Calculated properties

Within optB88-vdW//rev-vdW-DF2, the elementary step Si₃H₈* → SiH₃SiHSiH₃* + H* on the Si-terminated (101̄2) surface of TaSi₂ at a preadsorbed Si coverage of 11.8 nm⁻² (1.53 nm² cell) (remark: the same calculation in rev-vdW-DF2 missed its lab check on clean surfaces' barriers; it binds differently on the clean surface) is found to have an energy of the transition state less that on the clean surface, both relative to the gas of 0.48 eV.

An O atom (neighbours Zn at 2.04 Å (which has 4 O), In at 2.14 Å (6 O), In at 2.15 Å (5 O), In at 2.17 Å (5 O)) in amorphous In-Zn-O with In:Zn = 2:1 (defect-free, quenched sample 5, 1 eV broadening, energy scale calibrated to ZnO's measured peak) was studied in LAK with a full core hole on r²SCAN geometries (remark: such values missed their lab check; a learned potential made the glass), where its onset of the O K-edge absorption (where the cross-section reaches 0.25 Mb) equals 531.66 eV, its centroid of the O K-edge absorption (over 528 to 548 eV) equals 538.65 eV, its peak energy of the O K-edge absorption (1st of 3 peaks) equals 533.4 eV, its peak energy of the O K-edge absorption (2nd of 3 peaks) equals 537.3 eV and its peak energy of the O K-edge absorption (3rd of 3 peaks) equals 539.2 eV.

substitutionally Mo-doped MgZnO₂ (Pmc21), Mo_Mg on 3.12% of the Mg sites, 6.6×10²⁰ cm⁻³ (ordered alloy, periodic array of neutral dopants, at the undoped r2SCAN lattice, site symmetry 1, no spin-orbit coupling) was studied in TASK on r²SCAN geometries (remark: the same calculation in HSE06 missed its lab check; another form is close in energy, and other methods may prefer it; dopant states pin the Fermi level, so the carrier count is an estimate), where its Fermi level above the valence band edge equals 4.227 eV and its rise of the absorption edge equals 0.448 eV.

Within PBEsol on HSE06 geometries, a vacancy on the nitrogen sublattice neighboring a manganese substitutional on gallium in hexagonal gallium(III) nitride (charge +2, spin 3/2, about Cs symmetry, nucleus: Ga with 4 N at 1.93 to 1.95 Å, 3.24 Å from the atom with the most spin, mean of 2 alike) (remark: may be spin-contaminated; the isotropic part lacks core polarization) is found to have an isotropic ⁶⁹Ga hyperfine coupling a of 29.0 MHz and an axial ⁶⁹Ga hyperfine coupling b (A∥ = a + 2b) of 2.07 MHz.

Within r²SCAN+rVV10, one Xe atom in amorphous SiBCN with 8% H (modelled as Si28B24N54C8H10) (at one cell's bottleneck, in a ring of 5 Si, 4 B, 1 C and 8 N atoms, centred 1.65 Å from the nearest atom of the undisturbed glass, closest contact Xe to H 2.00 Å) (remark: the glass is a bond-switching model) is found to have a length of the hop over the barrier of 3.7 Å, a largest net move of an atom of the glass in the hop over the barrier of 1.4 Å, a barrier of that single hop from its shallower side (at coarser settings) of 0.38 eV and a barrier of that single hop from its deeper side (at coarser settings) of 2.18 eV.

gaseous SiCl3(OCH2CF3) (name: trichloro(2,2,2-trifluoroethoxy)silane) was studied in binary-encounter-Bethe (BEB) theory on G0W0 levels//ωB97X-D3(BJ) (remark: not checked against measurements), where its electron-impact ionization rate coefficient (Maxwellian electrons, kT = 2 eV) equals 1.7e-16 m³/s, its electron-impact ionization rate coefficient (Maxwellian electrons, kT = 3 eV) equals 2e-15 m³/s, its electron-impact ionization rate coefficient (Maxwellian electrons, kT = 5 eV) equals 1.8e-14 m³/s and its electron-impact ionization rate coefficient (Maxwellian electrons, kT = 10 eV) equals 1.1e-13 m³/s.

a freestanding (101̄0)-oriented film of wurtzite ZnO (P63mc, 6 cation layers thick) (2×1 cell, bare, doped with 1 Be for Zn per 34 Å² cell, dopants in the second cation layer) was studied in one-shot HSE06 on r²SCAN+rVV10 orbitals and geometries (remark: not checked against measurements), where its solution energy (taking up wurtzite BeO and giving off wurtzite ZnO) equals 0.463 eV per Be.

Within r²SCAN+rVV10, monoclinic (P21/c) Hf0.5Zr0.5O2 with Ta on 12.5% of the cation sites and N on 6.25% of the anion sites (stress-free, one quasi-random Hf14Zr14Ta4O60N4 cell) is found to have an effective coordination number of Ta of 6.7, a mean bond length of Ta of 2.072 Å, an effective coordination number of Hf of 6.7, a mean bond length of Hf of 2.128 Å, an effective coordination number of Zr of 6.7 and a mean bond length of Zr of 2.140 Å.

a CuInP2S6-type monolayer of CuYP2S6 (uniform polarization reversal at fixed lattice) was studied in r2SCAN meta-GGA (remark: not checked against measurements), where its switching barrier equals 168.33 meV per 10-atom cell.

the reactant complex of the gas-phase abstraction Cu(Me-amd) + CH3 → Cu(CH3NC(CH3)NCH2) + CH4 (doublet; Me-amd: N,N'-dimethylacetamidinate) was studied in ωB97M-V//ωB97X-D3(BJ) (remark: not checked against measurements), where its enthalpy at 298 K relative to the separated reactants equals -156.6 kJ/mol.

the wet-etch step in which F⁻, with NH₄⁺ present, breaks the Si-Si bond of SiHF-Si on an edge of a ten-atom silicon cluster terminated by H (cluster model of the (100) Si face), in aqueous solution (3 further explicit waters, etchant at 1 mol/L, its parts already together, associative path) was studied in ωB97M-V/SMD//B3LYP-D4 (remark: this method missed its lab check), where its electronic energy of the reactant complex relative to the separated reactants equals -53.3 kJ/mol, its electronic energy of the first intermediate relative to the separated reactants (adduct) equals -67.1 kJ/mol, its electronic energy of the second intermediate relative to the separated reactants (with the bond broken and a new group on the center) equals -14.8 kJ/mol, its electronic energy of the third transition state relative to the separated reactants (Si-O forms) equals -15.2 kJ/mol, its electronic energy of the third intermediate relative to the separated reactants (with the bond broken and a new group on the center) equals -16.5 kJ/mol and its electronic energy of the fourth transition state relative to the separated reactants (H transfer) equals -1.0 kJ/mol.

the reaction Rh(hfac)(CO)2* → Rh(hfac)(CO)* + CO* on Rh(111) precovered with 10.2 Si per nm² (1.57 nm² cell, hfac: hexafluoroacetylacetonate) was studied in r²SCAN+rVV10//rev-vdW-DF2 (remark: the same calculation in rev-vdW-DF2 missed its lab check on clean surfaces' barriers; the surface itself rearranges; the barrier may be too high, as the path starts above the reactants' lowest state; the slab's lower magnetic state isn't used), where its activation barrier from the adsorbed reactant equals 1.42 eV.